Computed values

## Cu5InZn4 (P4/mmm, #123), +1.6% uniaxial strain along [110]
r2SCAN results
N(E) within ~0.2 eV of EF: 0.224 states/eV per atom
uniaxial stress (tension positive): 1.635 GPa

## Sc3Pd2Ag (P4/mmm)
PBEsol results
N(E) within ~0.2 eV of EF: 0.757 states/eV per atom

## CdSeSnTe (I-4m2, #119), on the lattice of SnPbSeTe
r2SCAN results
N(E) within ~0.2 eV of EF: 0.188 states/eV per atom

## TiCoAgAl (I-4m2)
vdW-DF-cx results
N(E) within ~0.2 eV of EF: 0.922 states/eV per atom
mean Fermi velocity ⟨vF⟩: 2.259 10⁵ m/s

## Hf6ScGaN (P3m1)
r²SCAN+SOC results
N(E) within ~0.2 eV of EF: 0.820 states/eV per atom

## antiperovskite InLa3N (Pm-3m, #221)
WC+SOC results
N(E) within ~0.2 eV of EF: 0.540 states/eV per atom

## FeNiPd (I4mm, #107)
r²SCAN+rVV10 results
N(E) within ~0.2 eV of EF: 0.699 states/eV per atom
mean Fermi velocity ⟨vF⟩: 4.313 10⁵ m/s
spin polarization near the Fermi level: -57.02 %
maximum local spin moment: 3.135 μ_B

## NbSbTi (I4mm, #107)
HSEsol+SOC results
N(E) within ~0.2 eV of EF: 0.407 states/eV per atom
mean Fermi velocity ⟨vF⟩: 5.095 10⁵ m/s

## Ge2SnTe4 (C2/m, #12)
MS2 results
N(E) within ~0.2 eV of EF: 0.401 states/eV per atom

## Mn4NbTi (F-43m, #216)
r2SCAN results
remark: doubtful
N(E) within ~0.2 eV of EF: 0.508 states/eV per atom
spin polarization near the Fermi level: 45.82 %
maximum local spin moment: 1.956 μ_B

## In2NSc6 (Fm-3m, #225), +3% biaxial strain in the (111) plane
PBEsol results
N(E) within ~0.2 eV of EF: 0.923 states/eV per atom
strain-induced change in total energy: 19.24 meV per atom
mean biaxial stress (tension positive): 5.008 GPa

## Ca2Rh2Zn (Immm, #71)
HSE06 results
N(E) within ~0.2 eV of EF: 0.263 states/eV per atom

## Te6TiVZr (Cm, #8)
LDA results
N(E) within ~0.2 eV of EF: 0.710 states/eV per atom
spin polarization near the Fermi level: 50.13 %
maximum local spin moment: 1.240 μ_B

## BaCu2Ir (R-3m, #166)
r²SCAN+rVV10 results
N(E) within ~0.2 eV of EF: 0.501 states/eV per atom
mean Fermi velocity ⟨vF⟩: 4.448 10⁵ m/s

## Ir7In (Fm-3m)
WC results
remark: doubtful
N(E) within ~0.2 eV of EF: 0.782 states/eV per atom

## Ag5Sn (R32)
r2SCAN results
N(E) within ~0.2 eV of EF: 0.272 states/eV per atom

## Ni4Rh (I4/mmm, #139), +2% biaxial strain in the (001) plane, other dimensions held
rVV10 results
N(E) within ~0.2 eV of EF: 1.631 states/eV per atom
spin polarization near the Fermi level: -65.07 %
maximum local spin moment: 0.792 μ_B
orbital magnetic moment of the most magnetic element: 0.066 μ_B
strain-induced change in total energy: 12.43 meV per atom
mean biaxial stress (tension positive): 7.796 GPa

## PPtRu (F-43m, #216), +0.5% biaxial strain in the (110) plane
r2SCAN results
N(E) within ~0.2 eV of EF: 0.332 states/eV per atom
mean Fermi velocity ⟨vF⟩: 8.753 10⁵ m/s
strain-induced change in total energy: 0.747 meV per atom
mean biaxial stress (tension positive): 1.741 GPa

## NbS2 (niobium disulfide) (R-3m, #166), +2.4% biaxial strain in the (0001) plane
rev-vdW-DF2 results
N(E) within ~0.2 eV of EF: 0.711 states/eV per atom
mean Fermi velocity ⟨vF⟩: 3.923 10⁵ m/s

## TiMoTaSe6 (P3m1)
BEEF-vdW results
N(E) within ~0.2 eV of EF: 0.516 states/eV per atom

## BiTi2 (I4/mmm, #139), at 6 GPa
r2SCAN results
N(E) within ~0.2 eV of EF: 1.035 states/eV per atom

## hexagonal InNi3, +3% biaxial strain in the (0001) plane
r2SCAN results
N(E) within ~0.2 eV of EF: 0.799 states/eV per atom
spin polarization near the Fermi level: -53.78 %
maximum local spin moment: 0.296 μ_B

## ε-dititanium nitride (P42/mnm, #136)
r²SCAN+rVV10 results
N(E) within ~0.2 eV of EF: 0.454 states/eV per atom

## AgErTe2 (P-421m, #113), at 1 GPa
r2SCAN results
N(E) within ~0.2 eV of EF: 1.014 states/eV per atom
spin polarization near the Fermi level: -97.00 %
maximum local spin moment: 2.899 μ_B

## L12 AgPt3
PBEsol results
remark: doubtful
N(E) within ~0.2 eV of EF: 0.916 states/eV per atom

## La3Ru2Ge3 (C2/m)
r²SCAN+D3(BJ) results
N(E) within ~0.2 eV of EF: 0.495 states/eV per atom

## Ba3ScPt4 (P4/mmm)
HSE06 results
N(E) within ~0.2 eV of EF: 0.245 states/eV per atom

## BaSb2Tl4 (C2/m, #12)
LDA results
N(E) within ~0.2 eV of EF: 0.412 states/eV per atom

## Zn3Sb2 (trizinc diantimonide) (P-3m1, #164)
HSE12s results
N(E) within ~0.2 eV of EF: 0.222 states/eV per atom

## BiOSc3 (Pm-3m, #221)
LDA results
N(E) within ~0.2 eV of EF: 1.091 states/eV per atom

## ErKO2 (R-3m, #166), +1.6% uniaxial strain along [0001]
LDA results
remark: doubtful
N(E) within ~0.2 eV of EF: 2.122 states/eV per atom

## L12 Co3Pt, -2.4% biaxial strain in the (110) plane
TM results
N(E) within ~0.2 eV of EF: 1.059 states/eV per atom
mean Fermi velocity ⟨vF⟩: 3.201 10⁵ m/s
spin polarization near the Fermi level: -66.11 %
maximum local spin moment: 1.783 μ_B